First-principles data

r²SCAN predicts that Ca2PdAuP2 (space group No. 187) has a Ca 3d PDOS at EF (states/eV/Ca atom) of 0.082, a Pd 4d PDOS at EF (states/eV/Pd atom) of 0.20, an Au 5d PDOS at EF (states/eV/Au atom) of 0.068 and a P 3p PDOS at EF (states/eV/P atom) of 0.23.
r²SCAN gives Sc2Cu4Ga3Al (space group No. 115) a Sc 3d PDOS at EF (states/eV/Sc atom) of 0.97, a Cu 3d PDOS at EF (states/eV/Cu atom) of 0.12, a Ga 4s PDOS at EF (states/eV/Ga atom) of 0.037, a Ga 4p PDOS at EF (states/eV/Ga atom) of 0.51 and an Al 3p PDOS at EF (states/eV/Al atom) of 0.29.
r²SCAN predicts that Ca8Si11 (space group Imm2) has a Ca 3d PDOS at EF (states/eV/Ca atom) of 0.43 and a Si 3p PDOS at EF (states/eV/Si atom) of 0.26.
r²SCAN gives Mg2Ir2Zn (space group No. 71) an Ir 5d PDOS at EF (states/eV/Ir atom) of 0.72 and a Zn 3d PDOS at EF (states/eV/Zn atom) of 0.030.
r²SCAN+rVV10 gives TaNbCSe2 (space group P3m1) a Ta 5d PDOS at EF (states/eV/Ta atom) of 0.25, a Nb 4d PDOS at EF (states/eV/Nb atom) of 0.30, a C 2p PDOS at EF (states/eV/C atom) of 0.055 and a Se 4p PDOS at EF (states/eV/Se atom) of 0.13.
r²SCAN gives VNiIrGa (space group No. 119) a V 3d PDOS at EF (states/eV/V atom) of 0.54, a Ni 3d PDOS at EF (states/eV/Ni atom) of 0.24, an Ir 5d PDOS at EF (states/eV/Ir atom) of 0.20, a Ga 4s PDOS at EF (states/eV/Ga atom) of 0.009 and a Ga 4p PDOS at EF (states/eV/Ga atom) of 0.092.
r²SCAN gives Mg5Ga2Sn (space group No. 140) a Ga 4s PDOS at EF (states/eV/Ga atom) of 0.070, a Ga 4p PDOS at EF (states/eV/Ga atom) of 0.73, a Sn 5s PDOS at EF (states/eV/Sn atom) of 0.041 and a Sn 5p PDOS at EF (states/eV/Sn atom) of 0.42.
r²SCAN predicts that LaIn (space group No. 123) has a La 5d PDOS at EF (states/eV/La atom) of 0.80, a La 4f PDOS at EF (states/eV/La atom) of 0.070, an In 5s PDOS at EF (states/eV/In atom) of 0.036 and an In 5p PDOS at EF (states/eV/In atom) of 0.27.
r²SCAN+rVV10 gives Bi4AuTe7 (space group No. 164) a Bi 6s PDOS at EF (states/eV/Bi atom) of 0.10, a Bi 6p PDOS at EF (states/eV/Bi atom) of 0.13, an Au 5d PDOS at EF (states/eV/Au atom) of 0.74, a Te 5s PDOS at EF (states/eV/Te atom) of 0.014 and a Te 5p PDOS at EF (states/eV/Te atom) of 0.74.
r²SCAN predicts that La2Ni3AgSi4 (space group P-4m2) has a La 5d PDOS at EF (states/eV/La atom) of 0.57, a La 4f PDOS at EF (states/eV/La atom) of 0.076, a Ni 3d PDOS at EF (states/eV/Ni atom) of 0.47, an Ag 4d PDOS at EF (states/eV/Ag atom) of 0.098 and a Si 3p PDOS at EF (states/eV/Si atom) of 0.34.
r²SCAN predicts that LaPtCuAl2 (space group No. 129) has a La 5d PDOS at EF (states/eV/La atom) of 1.15, a La 4f PDOS at EF (states/eV/La atom) of 0.11, a Pt 5d PDOS at EF (states/eV/Pt atom) of 0.30, a Cu 3d PDOS at EF (states/eV/Cu atom) of 0.14 and an Al 3p PDOS at EF (states/eV/Al atom) of 0.74.
r²SCAN gives MoRh3Zn2 (space group No. 123) a Mo 4d PDOS at EF (states/eV/Mo atom) of 0.95, a Rh 4d PDOS at EF (states/eV/Rh atom) of 0.64 and a Zn 3d PDOS at EF (states/eV/Zn atom) of 0.021.
r²SCAN gives Ca3Mg7Ir4 (space group No. 12) a Ca 3d PDOS at EF (states/eV/Ca atom) of 0.18 and an Ir 5d PDOS at EF (states/eV/Ir atom) of 0.28.
r²SCAN predicts that TiIr4Zn2Ge (space group No. 123) has a Ti 3d PDOS at EF (states/eV/Ti atom) of 0.23, an Ir 5d PDOS at EF (states/eV/Ir atom) of 0.35, a Zn 3d PDOS at EF (states/eV/Zn atom) of 0.004, a Ge 4s PDOS at EF (states/eV/Ge atom) of 0.083 and a Ge 4p PDOS at EF (states/eV/Ge atom) of 0.083.
r²SCAN gives Ba12Au5In (space group No. 71) a Ba 5d PDOS at EF (states/eV/Ba atom) of 0.78, an Au 5d PDOS at EF (states/eV/Au atom) of 0.037, an In 5s PDOS at EF (states/eV/In atom) of 0.012 and an In 5p PDOS at EF (states/eV/In atom) of 0.78.
r²SCAN+U gives CuFe2O2(PO4)2 (space group No. 14) a Cu 3d PDOS at EF (states/eV/Cu atom) of 0.20, a Fe 3d PDOS at EF (states/eV/Fe atom) of 0.12, a P 3p PDOS at EF (states/eV/P atom) of 0.003 and an O 2p PDOS at EF (states/eV/O atom) of 0.20.
r²SCAN+rVV10 predicts that K2Ce2PuSe6 (space group C2/m) has a Ce 5d PDOS at EF (states/eV/Ce atom) of 0.031, a Ce 4f PDOS at EF (states/eV/Ce atom) of 4.87, a Pu 6d PDOS at EF (states/eV/Pu atom) of 0.008, a Pu 5f PDOS at EF (states/eV/Pu atom) of 3.93 and a Se 4p PDOS at EF (states/eV/Se atom) of 0.037.
r²SCAN gives Y2Ni6B (space group No. 166) an Y 4d PDOS at EF (states/eV/Y atom) of 0.14, a Ni 3d PDOS at EF (states/eV/Ni atom) of 0.35 and a B 2p PDOS at EF (states/eV/B atom) of 0.41.
r²SCAN predicts that La3Zn2Si2 (space group No. 12) has a La 5d PDOS at EF (states/eV/La atom) of 0.90, a La 4f PDOS at EF (states/eV/La atom) of 0.10, a Zn 3d PDOS at EF (states/eV/Zn atom) of 0.012 and a Si 3p PDOS at EF (states/eV/Si atom) of 0.24.
r²SCAN predicts that Mg4IrZn (space group I4/mcm) has an Ir 5d PDOS at EF (states/eV/Ir atom) of 0.53 and a Zn 3d PDOS at EF (states/eV/Zn atom) of 0.010.
r²SCAN predicts that MgWFe4 (space group No. 216) has a W 5d PDOS at EF (states/eV/W atom) of 0.68 and a Fe 3d PDOS at EF (states/eV/Fe atom) of 0.45.
r²SCAN gives RhCuZn2 (space group No. 139) a Rh 4d PDOS at EF (states/eV/Rh atom) of 0.35, a Cu 3d PDOS at EF (states/eV/Cu atom) of 0.058 and a Zn 3d PDOS at EF (states/eV/Zn atom) of 0.009.
r²SCAN predicts that Cu2AuGa2 (space group C2/m) has a Cu 3d PDOS at EF (states/eV/Cu atom) of 0.097, an Au 5d PDOS at EF (states/eV/Au atom) of 0.097, a Ga 4s PDOS at EF (states/eV/Ga atom) of 0.073 and a Ga 4p PDOS at EF (states/eV/Ga atom) of 0.36.
r²SCAN gives Nb6MnGa2 (space group No. 189) a Nb 4d PDOS at EF (states/eV/Nb atom) of 0.75, a Mn 3d PDOS at EF (states/eV/Mn atom) of 0.95, a Ga 4s PDOS at EF (states/eV/Ga atom) of 0.014 and a Ga 4p PDOS at EF (states/eV/Ga atom) of 0.19.